First-principles data

Ag3CuIn8 (space group P422), neutral Cu-on-Ag antisite (site 1 of 3), 24-atom cell, from the pure elements by PET-OMAD-S (machine-learned potential) -> formation energy 0.08 eV
NaAu$_3$ZrTe$_4$ (sodium gold zirconium telluride) (space group P$\bar{4}$3m, #215), neutral $\mathrm{Au_{Na}}$, 36-atom supercell, referenced to the pure elements by HSE06 (remark: doubtful: it includes the strain energy of another functional's geometry) -> formation energy 2.05 eV
Sc4Al3N7 (space group C2/m), neutral Al vacancy (site 1 of 2), 42-atom cell, from the pure elements by PBEsol (remark: doubtful) -> formation energy 7.77 eV
Sr$_2$MgAu$_3$Al$_4$ intermetallic (space group P$\bar{4}$m2, #115), neutral $\mathrm{V_{Al}}$ (site 2 of 3), 30-atom supercell, referenced to the pure elements by r2SCAN+SOC (remark: doubtful: it includes the strain energy of another functional's geometry) -> formation energy 1.63 eV
Fe$_6$ZnInN$_2$ (iron zinc indium nitride) (space group Fm$\bar{3}$m, #225), neutral $\mathrm{C_{i}}$, 40-atom supercell, referenced to the pure elements by HSE06 (remark: doubtful: it includes the strain energy of another functional's geometry) -> formation energy 3.90 eV
AsIn$_8$P$_7$ (space group Pmmm, #47), neutral $\mathrm{V_{P}}$ (site 3 of 4), 32-atom supercell, referenced to the pure elements by PBEsol -> formation energy 0.08 eV
CaPt$_3$Al$_2$ intermetallic (space group P6/mmm, #191), neutral $\mathrm{V_{Al}}$, 36-atom supercell, referenced to the pure elements by HSE06 (remark: doubtful: it includes the strain energy of another functional's geometry) -> formation energy 2.73 eV
MgRuIrSn intermetallic (space group F$\bar{4}$3m, #216), neutral $\mathrm{V_{Ru}}$, 32-atom supercell, referenced to the pure elements by MS1 (remark: doubtful: it includes the strain energy of another functional's geometry) -> formation energy 0.31 eV
VMnIrNi intermetallic (space group Pmmm, #47), neutral $\mathrm{Mn_{Ir}}$, 32-atom supercell, referenced to the pure elements by PBEsol (remark: doubtful) -> formation energy 1.04 eV
Ba$_3$Zn$_4$Ga$_2$ intermetallic (space group C2/m, #12), neutral $\mathrm{V_{Zn}}$ (next to 2 Ga and 1 Zn), 27-atom supercell, referenced to the pure elements by PET-OMat-S (machine-learned potential) -> formation energy 0.72 eV
AuAg$_4$Ga intermetallic (space group Amm2, #38), neutral $\mathrm{V_{Au}}$, 36-atom supercell, referenced to the pure elements by r²SCAN -> formation energy 0.92 eV
AgHgF$_6$ (silver mercury fluoride) (space group P$\bar{1}$, #2), neutral $\mathrm{V_{Hg}}$, 32-atom supercell, referenced to the pure elements by HSE06 (remark: doubtful: it includes the strain energy of another functional's geometry) -> formation energy 5.38 eV
LiScPb2O6 (space group R3), neutral O interstitial, 40-atom cell, from the pure elements by MACE-MPA-0 (machine-learned potential) -> formation energy 0.96 eV
TaNb14Rh (space group P4/mmm), neutral Nb vacancy (site 2 of 5), 32-atom cell, from the pure elements by PET-OMat-S (machine-learned potential) -> formation energy 2.36 eV
SSe$_2$Sr$_3$ (space group P$\bar{3}$m1, #164), neutral $\mathrm{Se_{S}}$, 24-atom supercell, referenced to the pure elements by rev-vdW-DF2 (remark: doubtful: it includes the strain energy of another functional's geometry) -> formation energy 0.47 eV
Hg$_3$S$_2$Se$_2$Zn (space group Pmm2, #25), neutral $\mathrm{V_{Zn}}$, 32-atom supercell, referenced to the pure elements by HSE06 (remark: doubtful: it includes the strain energy of another functional's geometry) -> formation energy 4.06 eV
MgCu$_2$Zn$_{10}$ intermetallic (space group P$\bar{1}$, #2), neutral $\mathrm{V_{Cu}}$, 26-atom supercell, referenced to the pure elements by PBEsol -> formation energy 0.70 eV
GeSc$_4$Se$_3$ (space group I4/mmm, #139), neutral $\mathrm{Sc_{i}}$, 32-atom supercell, referenced to the pure elements by PBEsol -> formation energy 4.24 eV
YNi4Sb2 (space group P42/mnm), neutral Sb-on-Y antisite, 28-atom cell, from the pure elements by TM (remark: doubtful: it includes the strain energy of another functional's geometry) -> formation energy 3.87 eV
GeMn$_4$S$_8$ (space group R$\bar{3}$m, #166), neutral $\mathrm{V_{S}}$ (3-fold site), 26-atom supercell, referenced to the pure elements by BEEF-vdW (remark: doubtful: it includes the strain energy of another functional's geometry) -> formation energy 1.12 eV
Sn2Ge3SSe4 (space group Cm), neutral Ge vacancy (site 1 of 3), 30-atom cell, from the pure elements by LDA (remark: doubtful: it includes the strain energy of another functional's geometry) -> formation energy 0.56 eV
Fe$_2$Ni$_7$ intermetallic (space group P$\bar{3}$1m, #162), neutral $\mathrm{V_{Fe}}$, 27-atom host supercell, Ni-rich regime by PET-OMat-S (machine-learned potential) -> formation energy 1.25 eV
MgYSn$_2$ intermetallic (space group I4/mmm, #139), neutral $\mathrm{V_{Mg}}$, 36-atom supercell, referenced to the pure elements by r²SCAN (remark: doubtful) -> formation energy 0.28 eV
Ge$_3$Si$_{13}$ (space group Pmm2, #25), neutral $\mathrm{V_{Si}}$ (site 9 of 9), 32-atom host supercell, Ge-rich regime by HSE06 (remark: doubtful: it includes the strain energy of another functional's geometry) -> formation energy 3.69 eV